Simulation summary

Task: estimate the r2SCAN meta-GGA result for Sc5Mg2Rh2Cu (P4/mbm).
Answer: NN Sc–Rh separation 2.62 Å, NN Sc–Cu separation 2.84 Å and NN Mg–Rh separation 2.98 Å

Task: estimate the r2SCAN meta-GGA result for monoclinic intermetallic TiV2W2 (P2_1/m).
Answer: NN V–W separation 2.62 Å and NN Ti–W separation 2.67 Å

Task: estimate the r2SCAN meta-GGA result for trigonal cesium calcium zinc fluoride Cs2CaZnF6 (P-3m1).
Answer: NN Zn–F separation 2.04 Å, NN Ca–F separation 2.25 Å and NN Cs–F separation 3.08 Å

Q: What does r2SCAN meta-GGA give for Fe4Pd15Cu (P4/mmm)?
A: The NN Fe–Pd separation is 2.67 Å, the smallest palladium–palladium separation d_min is 2.72 Å and the NN Pd–Cu separation is 2.73 Å.

Task: estimate the r2SCAN meta-GGA result for tetragonal promethium samarium nitride PmSm4N5 (I4).
Answer: NN Sm–N separation 2.50 Å and NN Pm–N separation 2.51 Å

Task: estimate the r2SCAN meta-GGA result for hexagonal intermetallic YbHgSn (P6_3mc).
Answer: NN Hg–Sn separation 2.89 Å and NN Yb–Hg separation 3.12 Å

Q: What does r2SCAN meta-GGA give for tetragonal intermetallic Y2Ag2Sn (P4/mbm)?
A: The smallest silver–silver separation d_min is 2.76 Å, the NN Y–Ag separation is 2.97 Å and the NN Ag–Sn separation is 3.07 Å.

Q: What does r2SCAN+rVV10 give for monoclinic La6As2PSe3 (C2/m)?
A: The NN La–P separation is 2.97 Å, the NN La–As separation is 3.02 Å and the NN La–Se separation is 3.08 Å.

Q: What does r2SCAN meta-GGA give for tetragonal intermetallic Zr2V2Ru (I4/mmm)?
A: The smallest vanadium–vanadium separation d_min is 2.65 Å and the NN Zr–Ru separation is 2.82 Å.

Task: estimate the r2SCAN+rVV10 result for orthorhombic cesium nickel rhodium selenide Cs2NiRh2Se4 (Fmmm).
Answer: NN Ni–Se separation 2.33 Å, NN Rh–Se separation 2.44 Å and NN Cs–Se separation 3.63 Å

Q: What does r2SCAN meta-GGA give for orthorhombic ordered Ba0.5Ca0.5Zn (Amm2)?
A: The smallest zinc–zinc separation d_min is 2.57 Å, the NN Ca–Zn separation is 3.08 Å and the NN Ba–Zn separation is 3.38 Å.

Task: estimate the r2SCAN meta-GGA result for hexagonal Ta3AsSe3 (P6_3/m).
Answer: NN Ta–Se separation 2.60 Å and NN Ta–As separation 2.64 Å

Task: estimate the r2SCAN+rVV10 result for triclinic C40H28MnN2O6 (P-1).
Answer: NN H–C separation 1.08 Å, NN C–O separation 1.26 Å, NN N–C separation 1.34 Å, smallest carbon–carbon separation d_min 1.38 Å and NN Mn–O separation 2.13 Å

Q: What does r2SCAN+U give for triclinic lithium cobalt oxide Li6Co2O7 (P-1)?
A: The NN Co–O separation is 1.81 Å and the NN Li–O separation is 1.90 Å.

Q: What does r2SCAN+rVV10 give for monoclinic platinum vanadium telluride PtV5Te12 (Cm)?
A: The NN V–Te separation is 2.64 Å and the NN Pt–Te separation is 2.69 Å.

Task: estimate the r2SCAN meta-GGA result for orthorhombic intermetallic MgCr2Al10 (Cmcm).
Answer: NN Cr–Al separation 2.57 Å, smallest aluminum–aluminum separation d_min 2.68 Å and NN Mg–Al separation 3.10 Å